DFT results

centrosymmetric orthorhombic Hf0.75Zr0.25O2 (Pbcn) (relaxed lattice parameters and positions (zero stress), one Hf24Zr8O64 SQS, no configurational averaging) was studied in HSE06 on r2SCAN+rVV10 geometries (remark: not checked against measurements), where its total energy difference with respect to the polar Pca2_1 polymorph equals 7.4 meV per formula unit. Within DFT (PBEsol), Ga/Ta co-substituted HfO2 (monoclinic, P21/c) with cation fractions of 12.5% and 12.5%, respectively (relaxed lattice parameters and positions (zero stress), one Hf24Ga4Ta4O64 SQS, no configurational averaging) (remark: not checked against measurements) is found to have a total energy difference with respect to the polar Pca2_1 polymorph of -60.9 meV per formula unit. non-polar orthorhombic (Pbcn) HfO2 with Al on 6.25% of the cation sites and compensating vacancies on 1.56% of the O sites, with the dopants filling adjacent cation planes in turn, normal to the polar phase's c axis (stress-free, Hf30Al2O63 cell) was studied in HSE06 on r2SCAN+rVV10 geometries (remark: not checked against measurements), where its total energy difference with respect to the polar Pca2_1 polymorph equals -7.4 meV per formula unit. Within DFT (PBEsol), antipolar orthorhombic (Pbca) HfO2 co-doped with 6.25 cat.% Lu and 6.25 cat.% Nb (relaxed lattice parameters and positions (zero stress), one Hf28Lu2Nb2O64 SQS, no configurational averaging) (remark: not checked against measurements) is found to have a total energy difference with respect to the polar Pca2_1 polymorph of -15.2 meV per formula unit. Within r2SCAN+rVV10, t-ZrO2:Ca (P42/nmc) with 9.38% Ca on the cation sublattice and 4.69% charge-compensating V_O on the O sublattice (relaxed lattice parameters and positions (zero stress), one Zr29Ca3O61 SQS, no configurational averaging) (remark: this method missed its lab check; the polar phase is strongly distorted) is found to have a total energy difference with respect to the polar Pca2_1 polymorph of -55.8 meV per formula unit. monoclinic (P21/c) HfO2 with Ca on 6.25% of the cation sites and Mo on 6.25% of the cation sites (stress-free, one quasi-random Hf28Ca2Mo2O64 cell) was studied in r2SCAN+rVV10 (remark: not checked against measurements), where its total energy difference with respect to the polar Pca2_1 polymorph equals -30.3 meV per formula unit. Within HSE06 on r2SCAN+rVV10 geometries, tetragonal (P42/nmc) ZrO2 doped with 12.5 at.% Ti (cation basis) (relaxed lattice parameters and positions (zero stress), one Zr28Ti4O64 SQS, no configurational averaging) (remark: the same calculation in r2SCAN+rVV10 missed its lab check) is found to have a total energy difference with respect to the polar Pca2_1 polymorph of 3.4 meV per formula unit. Within DFT (PBEsol), t-ZrO2:Yb (P42/nmc) with 18.8% Yb on the cation sublattice and 4.69% charge-compensating V_O on the O sublattice (relaxed lattice parameters and positions (zero stress), one Zr26Yb6O61 SQS, no configurational averaging) (remark: the same calculation in r2SCAN+rVV10 missed its lab check; the polar phase is strongly distorted; nearer to cubic than to tetragonal) is found to have a total energy difference with respect to the polar Pca2_1 polymorph of -64.4 meV per formula unit.